At the LAK on r2SCAN geometries level, an O atom (bonded to 2 In, 1 Ga and 1 Zn; 3.07 Å from the defect) at interstitial H (charge -1; as a hydroxyl; nearest metals Zn at 2.4 Å, In at 2.5 Å, In at 2.5 Å, In at 2.6 Å and Ga at 2.9 Å) in a-InGaZnO₄ at a low density of 5.53 g/cm³ (remark: such values missed their lab check; a learned potential made the glass; it may ionize in a larger cell; metals trap two of the electrons, and in HSE06 such forms are almost never as stable as charge +1) shows a nuclear quadrupole coupling constant C_Q of ¹⁷O of -3.52 MHz.

At the DFT (r2SCAN) level, an O atom (bonded to 2 In and 2 Zn at 1.93 to 2.45 Å) in amorphous 1:1:2 indium-gallium-zinc oxide (non-defective cell, melt-quench realization 6) (remark: such values missed their lab check; a learned potential made the glass) shows a nuclear quadrupole coupling constant C_Q of ¹⁷O of -3.45 MHz and an EFG asymmetry parameter η of 0.81.

According to DFT (r2SCAN), an O atom (bonded to 1 In and 2 Ga at 1.86 to 2.24 Å) in amorphous 2:2:1 indium-gallium-zinc oxide (non-defective cell, melt-quench realization 2) (remark: such values missed their lab check; a learned potential made the glass) has a nuclear quadrupole coupling constant C_Q of ¹⁷O of -3.21 MHz and an EFG asymmetry parameter η of 0.71.

According to DFT (r2SCAN), an O atom (bonded to 3 Ga; 2.92 Å from the defect) at an O vacancy holding one H (charge +1; as H on metal; the missing O was bonded to 1 In and 2 Ga; nearest metals Ga at 1.8 Å, In at 2.1 Å, Ga at 2.8 Å, Ga at 3.2 Å and Ga at 3.2 Å) in amorphous 1:3:2 indium-gallium-zinc oxide (remark: such values missed their lab check; a learned potential made the glass) has a nuclear quadrupole coupling constant C_Q of ¹⁷O of 5.11 MHz and an EFG asymmetry parameter η of 0.30.

At the HSE06 on r2SCAN geometries level, an O atom (bonded to 1 In and 2 Ga at 1.90 to 2.10 Å) in amorphous In-Ga-Zn oxide (In:Ga:Zn = 2:3:1) (defect-free, quenched sample 2) (remark: such values missed their lab check; a learned potential made the glass) shows a nuclear quadrupole coupling constant C_Q of ¹⁷O of 4.03 MHz.